Relaxed structures from a DFT study of these cases:
- (cyclopentadienyl)tris(dimethylamido)hafnium adsorbed on α-cristobalite SiO2(101) with 4.9 single silanols per nm²
- the reaction O-H* + HfCp(NMe2)3 → O-Hf(C5H5)(NMe2)2* + HNMe2 (HfCp(NMe2)3 = (cyclopentadienyl)tris(dimethylamido)hafnium) on α-cristobalite SiO2(101) with 4.9 single silanols per nm²
- the reaction O-H* + HfCp(NMe2)3 → O-Hf(NMe2)3* + CpH (with further changes of bonds; HfCp(NMe2)3 = (cyclopentadienyl)tris(dimethylamido)hafnium) on α-cristobalite SiO2(101) with 4.9 single silanols per nm²

They can include metastable forms and reference structures, such as a clean host or a free molecule. Learned potentials proposed many of the starting structures, and made any amorphous part.

A slab (H16O64Si32), relaxed in r2SCAN+rVV10 with the first 40 atoms held:
112
Lattice="12.8567 0 0 -2.0524 12.6918 0 0 0 30" pbc="T T F"
H 7.08 2.814 6
H 3.353 5.987 6
H -0.375 9.16 6
H 8.755 12.333 6
H 1.73 0.184 6.474
H 10.859 3.357 6.474
H 7.132 6.53 6.474
H 3.405 9.703 6.474
O 5.86 1.102 7.332
O 2.133 4.275 7.332
O 11.262 7.448 7.332
O 7.535 10.621 7.332
Si 6.589 2.542 7.355
Si 2.862 5.715 7.355
Si -0.866 8.888 7.355
Si 8.264 12.061 7.355
Si 2.254 0.294 7.843
O 9.266 0.518 7.774
Si 11.383 3.467 7.843
O 5.539 3.691 7.774
Si 7.656 6.64 7.843
O 1.812 6.864 7.774
Si 3.929 9.813 7.843
O 10.942 10.037 7.774
O 0 2.816 7.898
O 9.129 5.989 7.898
O 5.402 9.162 7.898
O 1.675 12.335 7.898
Si 5.232 0.017 8.345
O 2.383 1.84 8.29
Si 1.505 3.19 8.345
O 11.512 5.013 8.29
Si 10.634 6.363 8.345
O 7.785 8.186 8.29
Si 6.907 9.536 8.345
O 4.058 11.358 8.29
O 7.806 2.577 8.414
O 4.078 5.75 8.414
O 0.351 8.923 8.414
O 9.48 12.096 8.414
Si 9.104 1.719 8.848
Si 5.376 4.893 8.849
O 10.407 2.674 8.866
O 6.682 5.845 8.866
Si 1.649 8.065 8.851
O 2.954 9.018 8.864
Si 10.779 11.238 8.852
O -0.774 12.193 8.864
O 5.259 0.642 9.835
O 1.554 3.826 9.823
O 10.638 6.99 9.834
O 6.946 10.175 9.823
O 8.9 1.14 10.343
O 5.169 4.321 10.343
O 1.447 7.488 10.346
O 10.579 10.673 10.35
Si 4.63 0.378 11.297
O 0.113 2.164 11.251
Si 0.922 3.568 11.279
O 9.28 5.334 11.344
Si 10.042 6.764 11.316
O 5.548 8.478 11.255
Si 6.319 9.901 11.277
O 1.819 11.642 11.28
O -0.09 4.774 11.628
O 5.271 11.084 11.625
O 3.618 1.575 11.669
O 9.02 7.955 11.685
Si 9.446 1.318 11.854
Si 5.704 4.489 11.859
Si 1.992 7.662 11.861
Si -1.743 10.86 11.869
O 10.916 0.685 12.018
O 7.175 3.835 12.007
O 3.469 7.029 12.005
O -0.28 10.201 12.024
O 9.558 2.873 12.279
O 5.847 6.044 12.283
Si 4.998 7.413 12.35
O 2.116 9.22 12.271
O -1.606 12.421 12.268
O 5.813 0.368 12.408
Si 12.447 1.092 12.351
O 2.086 3.557 12.395
Si 8.695 4.238 12.37
O 11.25 6.788 12.388
O 7.482 9.94 12.391
Si 1.246 10.583 12.37
O 8.422 0.532 12.836
Si 3.414 2.723 12.803
O 4.694 3.71 12.843
Si -0.306 5.905 12.765
O 0.988 6.868 12.848
Si 8.814 9.112 12.811
Si 5.099 12.228 12.751
O 10.086 10.101 12.852
O -0.191 1.694 13.846
O 5.228 8.01 13.847
O 8.845 4.894 13.856
O 1.306 11.211 13.862
H -0.397 2.622 14.01
H 4.923 8.904 14.034
O -0.561 5.141 14.181
H 2.154 11.499 14.211
O 4.884 11.468 14.183
O 3.265 2.095 14.285
O 8.633 8.503 14.297
H 2.439 1.642 14.477
H 7.8 8.052 14.466
H 8.376 4.475 14.58
H 11.47 5.365 14.621
H 5.4 11.772 14.932

A slab (H16O64Si32), relaxed in r2SCAN+rVV10 with the first 40 atoms held:
112
Lattice="12.8567 0 0 -2.0524 12.6918 0 0 0 30" pbc="T T F"
H 7.08 2.814 6
H 3.353 5.987 6
H -0.375 9.16 6
H 8.755 12.333 6
H 1.73 0.184 6.474
H 10.859 3.357 6.474
H 7.132 6.53 6.474
H 3.405 9.703 6.474
O 5.86 1.102 7.332
O 2.133 4.275 7.332
O 11.262 7.448 7.332
O 7.535 10.621 7.332
Si 6.589 2.542 7.355
Si 2.862 5.715 7.355
Si -0.866 8.888 7.355
Si 8.264 12.061 7.355
Si 2.254 0.294 7.843
O 9.266 0.518 7.774
Si 11.383 3.467 7.843
O 5.539 3.691 7.774
Si 7.656 6.64 7.843
O 1.812 6.864 7.774
Si 3.929 9.813 7.843
O 10.942 10.037 7.774
O 0 2.816 7.898
O 9.129 5.989 7.898
O 5.402 9.162 7.898
O 1.675 12.335 7.898
Si 5.232 0.017 8.345
O 2.383 1.84 8.29
Si 1.505 3.19 8.345
O 11.512 5.013 8.29
Si 10.634 6.363 8.345
O 7.785 8.186 8.29
Si 6.907 9.536 8.345
O 4.058 11.358 8.29
O 7.806 2.577 8.414
O 4.078 5.75 8.414
O 0.351 8.923 8.414
O 9.48 12.096 8.414
Si 9.108 1.72 8.85
Si 10.777 11.239 8.845
O 10.408 2.676 8.864
Si 5.377 4.893 8.856
O 6.68 5.847 8.864
Si 1.647 8.065 8.852
O 2.953 9.018 8.866
O -0.772 12.189 8.865
O 5.269 0.623 9.843
O 1.546 3.841 9.818
O 10.643 7.006 9.825
O 6.938 10.16 9.831
O 8.939 1.135 10.346
O 10.548 10.663 10.333
O 5.183 4.33 10.36
O 1.424 7.507 10.352
O 0.142 2.13 11.211
Si 4.643 0.37 11.305
Si 0.894 3.563 11.261
O 9.217 5.35 11.271
Si 10.003 6.765 11.286
O 5.487 8.509 11.277
Si 6.297 9.912 11.285
O 1.799 11.649 11.302
O 3.626 1.576 11.647
O -0.148 4.74 11.617
O 5.28 11.125 11.618
O 8.996 7.969 11.652
Si 11.088 10.849 11.845
Si 9.453 1.363 11.865
Si 5.681 4.516 11.893
Si 1.937 7.654 11.879
O 3.415 7.033 12.024
O -0.309 10.173 11.982
O 10.923 0.743 12.104
O 7.153 3.889 12.09
O 9.556 2.927 12.23
O -1.601 12.408 12.235
Si 12.475 1.095 12.349
O 5.787 6.073 12.31
O 2.051 9.205 12.341
O 5.807 0.374 12.43
O 2.06 3.579 12.382
Si 8.689 4.285 12.378
O 11.193 6.763 12.38
Si 4.939 7.443 12.374
O 7.456 9.926 12.408
Si 1.205 10.581 12.359
O 8.414 0.586 12.833
Si 3.376 2.723 12.764
O 4.647 3.715 12.848
Si -0.372 5.873 12.755
O 0.919 6.847 12.841
Si 8.798 9.102 12.8
O 10.06 10.111 12.841
Si 5.114 12.253 12.765
O -0.162 1.779 13.814
O 1.322 11.317 13.812
O 8.825 4.903 13.869
O 5.138 8.05 13.868
H 4.936 8.979 14.024
H 0.748 1.766 14.145
O 3.008 2.023 14.19
H 9.714 5.084 14.197
O -0.721 5.166 14.177
O 4.974 11.485 14.197
H -0.42 4.26 14.306
O 8.675 8.473 14.282
H 3.432 1.18 14.381
H 7.945 7.869 14.447
H 1.216 10.772 14.595
H 5.555 11.777 14.902

A slab (C9H32HfN2O64Si32), relaxed in r2SCAN+rVV10 with the first 40 atoms held:
140
Lattice="12.8567 0 0 -2.0524 12.6918 0 0 0 30" pbc="T T F"
H 7.08 2.814 6
H 3.353 5.987 6
H -0.375 9.16 6
H 8.755 12.333 6
H 1.73 0.184 6.474
H 10.859 3.357 6.474
H 7.132 6.53 6.474
H 3.405 9.703 6.474
O 5.86 1.102 7.332
O 2.133 4.275 7.332
O 11.262 7.448 7.332
O 7.535 10.621 7.332
Si 6.589 2.542 7.355
Si 2.862 5.715 7.355
Si -0.866 8.888 7.355
Si 8.264 12.061 7.355
Si 2.254 0.294 7.843
O 9.266 0.518 7.774
Si 11.383 3.467 7.843
O 5.539 3.691 7.774
Si 7.656 6.64 7.843
O 1.812 6.864 7.774
Si 3.929 9.813 7.843
O 10.942 10.037 7.774
O 0 2.816 7.898
O 9.129 5.989 7.898
O 5.402 9.162 7.898
O 1.675 12.335 7.898
Si 5.232 0.017 8.345
O 2.383 1.84 8.29
Si 1.505 3.19 8.345
O 11.512 5.013 8.29
Si 10.634 6.363 8.345
O 7.785 8.186 8.29
Si 6.907 9.536 8.345
O 4.058 11.358 8.29
O 7.806 2.577 8.414
O 4.078 5.75 8.414
O 0.351 8.923 8.414
O 9.48 12.096 8.414
Si 9.109 1.72 8.85
Si 10.772 11.239 8.841
O 10.408 2.679 8.861
Si 5.377 4.891 8.85
O 6.679 5.847 8.863
Si 1.653 8.064 8.857
O 2.95 9.026 8.863
O -0.772 12.184 8.868
O 5.232 0.635 9.842
O 1.542 3.847 9.816
O 10.668 7.012 9.819
O 6.929 10.148 9.833
O 8.959 1.139 10.347
O 5.186 4.299 10.341
O 10.487 10.669 10.321
O 1.504 7.491 10.364
O 0.15 2.16 11.244
Si 4.642 0.445 11.331
Si 0.893 3.597 11.264
O 9.201 5.404 11.273
Si 10.006 6.805 11.272
Si 6.292 9.989 11.304
O 5.436 8.618 11.383
O 1.801 11.724 11.392
O -0.144 4.785 11.609
O 9.01 8.033 11.586
O 5.341 11.263 11.575
O 3.631 1.657 11.683
Si 11.065 10.851 11.813
Si 9.471 1.403 11.862
Si 5.711 4.551 11.853
Si 1.97 7.692 11.906
O -0.332 10.164 11.864
O 10.933 0.766 12.121
O 7.169 3.898 12.073
O 9.602 2.979 12.175
O 5.838 6.125 12.163
O 3.44 7.103 12.203
O -1.601 12.406 12.212
O 2.044 9.261 12.3
Si 1.146 10.599 12.338
O 5.828 0.488 12.426
Si 12.488 1.101 12.362
O 2.058 3.64 12.384
Si 8.703 4.309 12.361
O 11.183 6.801 12.382
O 7.481 9.992 12.401
Si 4.999 7.476 12.452
Si -0.371 5.919 12.747
O 8.417 0.689 12.848
Si 3.394 2.825 12.782
O 0.911 6.902 12.843
Si 8.797 9.125 12.768
Si 5.126 12.339 12.769
O 4.67 3.812 12.854
O 10.082 10.11 12.858
O -0.129 1.743 13.843
O 1.078 11.22 13.849
O 8.823 4.891 13.868
O 5.402 7.901 13.956
H 0.786 1.75 14.157
O 3.023 2.214 14.246
H 9.701 5.139 14.181
O -0.709 5.211 14.174
O 8.641 8.411 14.21
O 4.972 11.586 14.164
H -0.395 4.311 14.306
H 7.816 7.93 14.346
H 0.423 10.824 14.428
H 4.982 8.565 14.554
H 3.704 1.818 14.795
H 2.489 9.609 15.057
H 6.903 10.118 15.205
H 2.918 7.908 15.267
H 6.037 1.574 15.396
H 2.031 12.406 15.396
H 8.253 11.19 15.551
C 2.917 8.892 15.76
C 7.482 10.566 16.023
N 4.265 9.295 16.145
Hf 4.795 11.307 16.098
C 5.796 0.898 16.206
C 2.71 12.619 16.211
H 7.98 9.74 16.544
H 4.888 7.33 16.617
H 2.247 8.813 16.63
N 6.626 11.337 16.917
C 4.844 8.329 17.071
H 5.858 8.623 17.346
C 6.514 0.777 17.415
C 2.79 11.903 17.432
H 8.132 12.641 17.604
H 7.373 1.365 17.697
H 2.143 11.094 17.738
H 4.252 8.246 17.993
C 7.383 11.934 17.988
C 3.879 12.423 18.17
H 7.924 11.169 18.561
H 6.729 12.467 18.678
H 4.212 12.074 19.137

A slab (C9H32HfN2O64Si32), relaxed in r2SCAN+rVV10 with the first 40 atoms held:
140
Lattice="12.8567 0 0 -2.0524 12.6918 0 0 0 30" pbc="T T F"
H 7.08 2.814 6
H 3.353 5.987 6
H -0.375 9.16 6
H 8.755 12.333 6
H 1.73 0.184 6.474
H 10.859 3.357 6.474
H 7.132 6.53 6.474
H 3.405 9.703 6.474
O 5.86 1.102 7.332
O 2.133 4.275 7.332
O 11.262 7.448 7.332
O 7.535 10.621 7.332
Si 6.589 2.542 7.355
Si 2.862 5.715 7.355
Si -0.866 8.888 7.355
Si 8.264 12.061 7.355
Si 2.254 0.294 7.843
O 9.266 0.518 7.774
Si 11.383 3.467 7.843
O 5.539 3.691 7.774
Si 7.656 6.64 7.843
O 1.812 6.864 7.774
Si 3.929 9.813 7.843
O 10.942 10.037 7.774
O 0 2.816 7.898
O 9.129 5.989 7.898
O 5.402 9.162 7.898
O 1.675 12.335 7.898
Si 5.232 0.017 8.345
O 2.383 1.84 8.29
Si 1.505 3.19 8.345
O 11.512 5.013 8.29
Si 10.634 6.363 8.345
O 7.785 8.186 8.29
Si 6.907 9.536 8.345
O 4.058 11.358 8.29
O 7.806 2.577 8.414
O 4.078 5.75 8.414
O 0.351 8.923 8.414
O 9.48 12.096 8.414
Si 9.106 1.719 8.849
Si 5.376 4.891 8.849
Si 10.774 11.24 8.846
O 10.409 2.675 8.863
O 6.679 5.845 8.865
Si 1.653 8.066 8.861
O 2.952 9.024 8.862
O -0.773 12.188 8.866
O 5.269 0.66 9.825
O 1.544 3.829 9.826
O 10.672 6.995 9.826
O 6.91 10.148 9.837
O 8.923 1.142 10.344
O 5.169 4.288 10.334
O 10.514 10.688 10.339
O 1.495 7.522 10.379
O 0.109 2.141 11.226
O 1.806 11.669 11.248
Si 4.639 0.395 11.278
Si 0.881 3.564 11.265
O 9.196 5.371 11.266
Si 10.003 6.773 11.274
Si 6.285 9.953 11.312
O 5.455 8.563 11.364
O 3.58 1.575 11.625
O -0.137 4.761 11.619
O 9.011 8.003 11.582
O 5.31 11.197 11.634
Si 11.073 10.857 11.844
Si 9.422 1.379 11.865
Si 5.687 4.518 11.85
Si 1.952 7.705 11.927
O -0.313 10.208 11.917
O 10.887 0.734 12.094
O 7.148 3.872 12.064
O 9.57 2.95 12.207
O 5.798 6.082 12.193
O 3.421 7.104 12.206
Si 12.43 1.097 12.349
Si 1.185 10.635 12.332
O -1.628 12.417 12.266
O 5.783 0.436 12.412
O 2.044 3.556 12.396
Si 8.678 4.29 12.361
O 11.171 6.754 12.394
O 2.029 9.263 12.367
O 7.481 9.959 12.4
Si 4.984 7.456 12.456
Si 3.392 2.732 12.732
O 8.373 0.655 12.847
O 4.644 3.742 12.832
Si -0.369 5.892 12.76
O 0.896 6.893 12.848
Si 8.801 9.098 12.764
Si 5.08 12.302 12.801
O 10.078 10.089 12.853
O -0.234 1.79 13.821
O 1.244 11.314 13.812
O 8.775 4.898 13.86
O 5.391 7.905 13.946
H 1.141 12.271 13.869
H 0.648 1.706 14.199
O 3.158 1.938 14.153
H -0.508 4.214 14.223
O -0.663 5.164 14.186
H 9.636 5.195 14.174
O 8.65 8.372 14.202
O 4.895 11.609 14.222
H 7.828 7.883 14.33
H 4.927 8.509 14.591
H 3.435 2.364 14.967
H 2.389 9.515 15.106
H 2.821 7.807 15.239
H 6.796 9.973 15.191
H 5.37 1.174 15.526
H 8.147 11.07 15.456
C 2.849 8.774 15.762
C 7.402 10.45 15.973
H 1.684 11.789 16.049
N 4.221 9.152 16.095
Hf 4.716 11.179 16.133
C 5.403 0.543 16.402
H 4.828 7.176 16.544
H 7.931 9.644 16.495
H 2.224 8.675 16.661
C 2.498 12.133 16.668
N 6.576 11.234 16.883
C 4.813 8.175 17.001
H 5.841 8.45 17.243
C 6.367 0.607 17.434
H 7.175 1.32 17.5
H 8.15 12.509 17.452
H 4.248 8.101 17.941
C 2.936 11.522 17.867
C 7.376 11.87 17.899
H 2.498 10.649 18.328
C 4.057 12.239 18.337
H 7.892 11.125 18.521
H 6.762 12.488 18.552
H 4.627 12.006 19.223

A slab (C6H33HfN3O64Si32), relaxed in r2SCAN+rVV10 with the first 40 atoms held:
139
Lattice="12.8567 0 0 -2.0524 12.6918 0 0 0 30" pbc="T T F"
H 7.08 2.814 6
H 3.353 5.987 6
H -0.375 9.16 6
H 8.755 12.333 6
H 1.73 0.184 6.474
H 10.859 3.357 6.474
H 7.132 6.53 6.474
H 3.405 9.703 6.474
O 5.86 1.102 7.332
O 2.133 4.275 7.332
O 11.262 7.448 7.332
O 7.535 10.621 7.332
Si 6.589 2.542 7.355
Si 2.862 5.715 7.355
Si -0.866 8.888 7.355
Si 8.264 12.061 7.355
Si 2.254 0.295 7.843
O 9.267 0.518 7.774
Si 11.383 3.467 7.843
O 5.539 3.691 7.774
Si 7.656 6.64 7.843
O 1.812 6.864 7.774
Si 3.929 9.813 7.843
O 10.941 10.037 7.774
O 0 2.816 7.898
O 9.129 5.989 7.898
O 5.402 9.162 7.898
O 1.675 12.335 7.898
Si 5.232 0.017 8.345
O 2.383 1.84 8.29
Si 1.505 3.19 8.345
O 11.512 5.013 8.29
Si 10.634 6.363 8.345
O 7.785 8.186 8.29
Si 6.907 9.536 8.345
O 4.058 11.358 8.29
O 7.806 2.577 8.414
O 4.078 5.75 8.414
O 0.351 8.923 8.414
O 9.481 12.096 8.414
Si 5.379 4.892 8.846
Si 1.65 8.063 8.848
Si 9.106 1.718 8.857
O 10.407 2.676 8.863
O 6.679 5.85 8.863
O 2.952 9.019 8.865
Si 10.782 11.239 8.854
O -0.776 12.197 8.863
O 5.232 0.705 9.8
O 1.528 3.823 9.828
O 10.663 7.001 9.825
O 6.885 10.181 9.831
O 5.2 4.292 10.334
O 1.448 7.45 10.329
O 8.936 1.147 10.362
O 10.611 10.669 10.358
Si 4.57 0.446 11.244
O 0.06 2.159 11.243
O 9.196 5.344 11.24
O 1.762 11.705 11.184
Si 0.849 3.575 11.263
Si 9.989 6.757 11.263
O 5.478 8.541 11.305
Si 6.26 9.96 11.305
O 3.542 1.636 11.625
O -0.168 4.787 11.592
O 8.98 7.969 11.595
O 5.249 11.149 11.712
Si 9.392 1.358 11.905
Si 5.673 4.529 11.861
Si 1.944 7.674 11.853
Si -1.75 10.866 11.889
O 7.136 3.905 12.14
O 3.408 7.04 12.091
O -0.271 10.277 12.136
O 10.864 0.748 12.181
O 5.811 6.097 12.199
O 2.08 9.243 12.181
O 5.756 0.495 12.336
O 9.523 2.929 12.268
Si 1.297 10.649 12.335
O -1.662 12.433 12.287
Si 12.415 1.12 12.388
O 1.985 3.585 12.413
Si 8.68 4.3 12.373
O 11.147 6.771 12.396
Si 4.943 7.448 12.376
O 7.468 9.972 12.385
Si -0.382 5.913 12.738
Si 8.773 9.093 12.746
Si 3.34 2.77 12.774
O 4.603 3.781 12.813
O 0.887 6.913 12.823
O 10.062 10.07 12.839
Si 4.99 12.307 12.824
O 8.335 0.601 12.862
O 8.893 4.991 13.84
O 1.659 11.294 13.752
O -0.184 1.803 13.855
O 5.079 8.017 13.888
H 0.747 1.886 14.106
H 6.266 2.006 14.13
O 3.055 2.118 14.226
H 9.802 4.972 14.169
O -0.713 5.19 14.163
H 8.691 7.439 14.247
H 5.955 8.287 14.185
O 8.455 8.37 14.169
H -0.365 4.301 14.288
O 4.58 11.749 14.269
H 3.823 1.811 14.821
H 0.157 12.519 14.96
H 3.217 9.249 15.119
C 6.161 2.145 15.203
Hf 2.835 11.931 15.243
H 5.893 3.196 15.37
H 0.22 10.214 15.457
H 7.137 1.966 15.672
N 5.131 1.258 15.752
N 0.423 12.266 15.91
H -1.25 10.957 16.121
C 3.197 9.257 16.215
C -0.156 10.935 16.179
H 2.374 8.602 16.538
H 4.143 8.805 16.538
H 2.229 1.562 16.566
H 0.771 0.556 16.713
N 3.043 10.607 16.734
C 1.863 0.566 16.806
C 4.922 1.586 17.16
H 0.139 10.618 17.18
H 4.468 2.58 17.281
H 4.261 0.865 17.644
H 5.871 1.589 17.712
H 2.117 0.33 17.84
C 3.038 10.647 18.174
H 2.93 11.67 18.54
H 2.214 10.049 18.593
H 3.971 10.243 18.589

A slab (C6H33HfN3O64Si32), relaxed in r2SCAN+rVV10 with the first 40 atoms held:
139
Lattice="12.8567 0 0 -2.0524 12.6918 0 0 0 30" pbc="T T F"
H 7.08 2.814 6
H 3.353 5.987 6
H -0.375 9.16 6
H 8.755 12.333 6
H 1.73 0.184 6.474
H 10.859 3.357 6.474
H 7.132 6.53 6.474
H 3.405 9.703 6.474
O 5.86 1.102 7.332
O 2.133 4.275 7.332
O 11.262 7.448 7.332
O 7.535 10.621 7.332
Si 6.589 2.542 7.355
Si 2.862 5.715 7.355
Si -0.866 8.888 7.355
Si 8.264 12.061 7.355
Si 2.254 0.294 7.843
O 9.266 0.518 7.774
Si 11.383 3.467 7.843
O 5.539 3.691 7.774
Si 7.656 6.64 7.843
O 1.812 6.864 7.774
Si 3.929 9.813 7.843
O 10.942 10.037 7.774
O 0 2.816 7.898
O 9.129 5.989 7.898
O 5.402 9.162 7.898
O 1.675 12.335 7.898
Si 5.232 0.017 8.345
O 2.383 1.84 8.29
Si 1.505 3.19 8.345
O 11.512 5.013 8.29
Si 10.634 6.363 8.345
O 7.785 8.186 8.29
Si 6.907 9.536 8.345
O 4.058 11.358 8.29
O 7.806 2.577 8.414
O 4.078 5.75 8.414
O 0.351 8.923 8.414
O 9.48 12.096 8.414
Si 1.648 8.061 8.846
Si 9.107 1.719 8.856
O 10.408 2.676 8.863
Si 5.378 4.892 8.851
O 6.679 5.85 8.863
O 2.951 9.018 8.866
Si 10.782 11.239 8.853
O -0.775 12.196 8.864
O 5.223 0.697 9.804
O 1.536 3.833 9.823
O 10.665 7.009 9.821
O 6.893 10.171 9.835
O 5.2 4.314 10.349
O 1.435 7.431 10.317
O 8.942 1.153 10.363
O 10.608 10.666 10.356
O 0.085 2.169 11.241
O 9.19 5.363 11.232
O 1.759 11.725 11.24
Si 4.577 0.462 11.259
Si 0.866 3.59 11.263
Si 9.99 6.771 11.26
O 5.47 8.554 11.329
Si 6.265 9.965 11.309
O 3.555 1.655 11.638
O -0.162 4.794 11.588
O 8.985 7.986 11.595
O 5.27 11.176 11.687
Si 1.938 7.662 11.836
Si 9.412 1.38 11.9
Si 5.674 4.545 11.881
Si -1.752 10.873 11.885
O 7.141 3.924 12.146
O 3.4 7.024 12.068
O 2.081 9.235 12.134
O -0.279 10.269 12.134
O 10.883 0.772 12.175
O 5.804 6.112 12.238
O 5.776 0.515 12.334
O 9.535 2.953 12.256
Si 1.289 10.627 12.342
O -1.651 12.44 12.268
Si 12.437 1.133 12.385
O 2.006 3.619 12.407
Si 8.685 4.319 12.37
O 11.147 6.776 12.393
Si 4.92 7.457 12.391
O 7.464 9.973 12.399
Si -0.383 5.917 12.735
Si 3.344 2.784 12.791
O 4.617 3.784 12.837
O 0.884 6.921 12.823
Si 8.778 9.102 12.753
O 10.057 10.091 12.843
Si 5.017 12.332 12.802
O 8.357 0.627 12.861
O -0.155 1.811 13.85
O 8.907 5.012 13.834
O 1.644 11.182 13.803
O 4.995 8.042 13.904
H 0.775 1.853 14.118
O 3.015 2.137 14.233
H 9.818 4.991 14.159
O -0.714 5.194 14.16
H 8.669 7.427 14.229
H 5.845 8.378 14.206
O 8.489 8.373 14.179
O 4.632 11.75 14.244
H -0.353 4.31 14.292
H 6.244 1.826 14.353
H 3.711 1.661 14.786
H -0.32 12.409 14.758
Hf 2.912 11.676 15.246
C 5.989 1.961 15.402
H 5.626 2.99 15.516
N 4.959 1.008 15.83
H 0.517 10.509 15.788
C -0.403 12.291 15.835
H 6.907 1.863 15.997
H -1.401 11.916 16.082
H 2.138 8.715 16.208
H 1.785 0.573 16.307
N 0.656 11.375 16.305
H 3.816 8.216 16.385
N 3.475 10.288 16.598
C 3.059 8.914 16.764
H 5.533 9.936 16.965
H 5.026 11.622 17.098
C 4.523 1.37 17.175
H 4.042 2.358 17.18
C 4.711 10.589 17.293
H 3.806 0.649 17.564
C 0.475 11.058 17.731
H 2.873 8.666 17.82
H 5.367 1.415 17.878
H -0.483 10.561 17.911
H 1.291 10.424 18.07
H 0.486 11.98 18.312
H 4.603 10.481 18.382

A slab (C11H39HfN3O64Si32), relaxed in r2SCAN+rVV10 with the first 40 atoms held:
150
Lattice="12.8567 0 0 -2.0524 12.6918 0 0 0 30" pbc="T T F"
H 7.08 2.814 6
H 3.353 5.987 6
H -0.375 9.16 6
H 8.755 12.333 6
H 1.73 0.184 6.474
H 10.859 3.357 6.474
H 7.132 6.53 6.474
H 3.405 9.703 6.474
O 5.86 1.102 7.332
O 2.133 4.275 7.332
O 11.262 7.448 7.332
O 7.535 10.621 7.332
Si 6.589 2.542 7.355
Si 2.862 5.715 7.355
Si -0.866 8.888 7.355
Si 8.264 12.061 7.355
Si 2.254 0.295 7.843
O 9.267 0.518 7.774
Si 11.383 3.467 7.843
O 5.539 3.691 7.774
Si 7.656 6.64 7.843
O 1.812 6.864 7.774
Si 3.929 9.813 7.843
O 10.941 10.037 7.774
O 0 2.816 7.898
O 9.129 5.989 7.898
O 5.402 9.162 7.898
O 1.675 12.335 7.898
Si 5.232 0.017 8.345
O 2.383 1.84 8.29
Si 1.505 3.19 8.345
O 11.512 5.013 8.29
Si 10.634 6.363 8.345
O 7.785 8.186 8.29
Si 6.907 9.536 8.345
O 4.058 11.358 8.29
O 7.806 2.577 8.414
O 4.078 5.75 8.414
O 0.351 8.923 8.414
O 9.481 12.096 8.414
Si 9.108 1.72 8.847
Si 10.774 11.238 8.849
O 10.407 2.679 8.863
Si 5.379 4.893 8.855
O 6.681 5.848 8.863
Si 1.65 8.066 8.857
O 2.953 9.02 8.864
O -0.773 12.187 8.866
O 5.244 0.624 9.844
O 1.529 3.825 9.826
O 10.656 7.006 9.823
O 6.944 10.174 9.82
O 8.936 1.132 10.339
O 10.518 10.678 10.341
O 5.203 4.326 10.36
O 1.456 7.513 10.364
O 0.102 2.123 11.233
O 9.192 5.349 11.237
O 5.48 8.513 11.232
Si 4.605 0.385 11.307
Si 0.865 3.553 11.265
Si 9.988 6.758 11.266
Si 6.266 9.93 11.257
O 1.726 11.682 11.301
O -0.166 4.748 11.609
O 8.976 7.963 11.614
O 5.251 11.144 11.566
O 3.611 1.612 11.658
Si 9.415 1.358 11.868
Si 5.677 4.543 11.895
Si 1.925 7.695 11.907
Si 11.041 10.84 11.861
O -0.354 10.179 11.985
O 10.882 0.737 12.131
O 3.406 7.099 12.126
O 9.537 2.929 12.22
O 7.144 3.923 12.156
O 5.789 6.108 12.272
O 2.016 9.25 12.342
O -1.651 12.396 12.285
O 5.767 0.367 12.432
Si 12.433 1.093 12.378
O 2.021 3.567 12.393
Si 8.697 4.297 12.373
O 11.154 6.757 12.388
Si 4.95 7.484 12.375
O 7.422 9.951 12.386
Si 1.153 10.611 12.379
Si -0.391 5.882 12.746
O 8.347 0.606 12.81
Si 3.366 2.756 12.782
O 4.625 3.766 12.848
O 0.889 6.865 12.834
Si 8.733 9.086 12.759
O 10.01 10.075 12.846
Si 5.077 12.234 12.755
O -0.201 1.786 13.838
O 8.937 4.954 13.846
O 5.138 8.185 13.833
O 1.269 11.22 13.882
H 0.892 12.091 14.04
H 0.697 1.762 14.192
O 3.02 2.078 14.218
H 9.85 4.924 14.167
O -0.759 5.167 14.164
H 6.042 8.225 14.175
O 8.372 8.373 14.177
H 4.745 10.577 14.236
O 5.006 11.503 14.192
H -0.368 4.304 14.341
H 8.753 7.507 14.355
H 6.674 2.078 14.531
H 7.945 12.225 14.65
H 3.753 1.867 14.824
H 9.797 1.988 14.76
H 5.065 0.003 15.107
C 6.148 1.918 15.461
C 7.822 12.198 15.742
C 5.276 0.836 15.758
C 9.688 1.885 15.85
H 7.343 11.251 15.997
N 9.081 0.624 16.214
H 9.092 2.731 16.206
H 8.829 12.209 16.186
H 10.697 1.987 16.279
H 4.287 9.553 16.337
H 3.141 10.899 16.319
C 6.223 2.737 16.609
H 6.806 3.642 16.705
C 3.85 10.36 16.946
C 4.809 1.004 17.09
Hf 7.334 0.528 17.245
N 4.871 11.235 17.478
H 4.148 0.331 17.616
C 5.396 2.174 17.612
H 6.292 9.684 17.73
H 3.285 9.867 17.752
C 5.787 10.471 18.312
H 9.973 1.577 18.644
H 5.254 2.57 18.606
H 6.555 11.117 18.742
N 8.011 1.01 19.109
H 5.258 9.974 19.139
C 9.305 1.518 19.504
H 6.164 0.463 19.956
H 9.234 2.521 19.955
C 7.125 0.896 20.247
H 9.778 0.865 20.255
H 6.926 1.87 20.722
H 7.554 0.24 21.021
